{"formula": "initially bare GaAs(110), after adsorbing 8.9 O per nm²", "case": "1.35 nm² cell", "xc": "r²SCAN+rVV10", "remark": "a rebuilt layer, which a real surface needn't reach", "initial mean Bader charge of surface Ga later bonded to 1 added O [e]": 0.72, "average Bader charge on surface Ga atoms with 1 added O, after surface modification [e]": 1.05, "initial mean bond distance to back-bonded As neighbors, intact bonds, for surface Ga that takes up 1 added O [Å]": 2.454, "mean bond distance from surface Ga carrying 1 added O to its back-bonded As neighbours, intact bonds, after modification [Å]": 2.452}
{"formula": "perovskite-structured KTaO3", "case": "(110) film at 0% biaxial strain, space group Pm-3m", "xc": "r²SCAN+rVV10", "remark": "not checked against measurements", "O weight at the valence band maximum (VBM)": 1, "Ta character of the CBM": 0.94}
{"formula": "a-InGaZnO4 cooled at a rate of 3 × 10¹² K/s", "case": "O atom (bonded to 2 Ga and 1 Zn; 3.31 Å from the defect) at interstitial H (charge +1; as a hydroxyl; nearest metals In at 2.6 Å, In at 2.6 Å, In at 2.6 Å, Zn at 2.7 Å and Zn at 3.0 Å)", "xc": "DFT (r2SCAN)", "remark": "such values missed their lab check; a learned potential made the glass", "C_Q(¹⁷O) [MHz]": 5.13, "electric-field-gradient (EFG) asymmetry η": 0.15}
{"formula": "free-standing (111) slab of monoclinic (P21/c) Hf0.5Zr0.5O2 with 5 cation layers", "case": "Hf and Zr in alternate planes, with 3 HCl taken up on each face per 49 Å² cell", "xc": "LDA on r²SCAN+rVV10 geometries", "remark": "not checked against measurements; sensitive to the arrangement of H", "magnitude of the vacuum-level offset between the two faces [eV]": 0.01}
{"formula": "hydroxylated monoclinic ZrO2(-111), with 4.5 bridging OH per nm²", "case": "C atom (bonded to 2 C and S) of intact adsorbed PhSH, coverage 0.75 per nm²", "xc": "PBEsol ΔSCF on r²SCAN+rVV10 geometries", "remark": "not checked against measurements; at best metastable, as a reacted form is lower", "core-level C 1s binding-energy shift (relative to C bonded to 2 C and S in gaseous PhSH) [eV]": -0.70}
{"formula": "amorphous In-Ga-Zn-O (In:Ga:Zn = 4:1:1)", "case": "Ga atom (neighbours O at 1.80, 1.85 and 1.89 Å; H at 1.64 Å; nearest metal In at 3.36 Å; 1.64 Å from the defect) at interstitial H (charge -1; as H on metal; nearest metals Ga at 1.6 Å, In at 2.0 Å, In at 3.1 Å, In at 3.3 Å and In at 3.4 Å)", "xc": "r²SCAN ΔSCF", "remark": "not checked against measurements; a learned potential made the glass; usually not the lowest form at this charge; includes a lasting rearrangement of the glass; without the cell's charged background, about 0.2 eV higher per unit of positive charge", "Ga 2p XPS binding energy shift vs. the mean over Ga atoms in the defect-free film [eV]": 0.07}
{"formula": "SiHCl3 adsorbed on Ru/Si-terminated CsCl-type RuSi(110) precovered with 12.3 O per nm²", "case": "0.97 nm² cell", "xc": "optB88-vdW//rev-vdW-DF2", "remark": "the same calculation in rev-vdW-DF2 missed its lab check on clean surfaces; the surface itself rearranges; the layer rearranges into a lower form than its reference; the layer has a lower arrangement that the search missed; the search may have missed a lower arrangement of the layer; may include a further rebuilding of the surface", "E_ad (negative = bound) [eV]": -0.57}
{"formula": "Mo1 P1", "sg": "P-6m2, hexagonal", "case": "manganese incorporated on the phosphorus sublattice (Mn_P), rich limits set by the pure elements or spontaneous vacancies, ignoring other compounds", "xc": "optB86b-vdW on r²SCAN geometries", "remark": "not checked against measurements", "Mn impurity formation energy in the Mo-rich limit, referenced to bulk Mn [eV]": 1.86, "Mn impurity formation energy in the P-rich limit, referenced to bulk Mn [eV]": 3.23}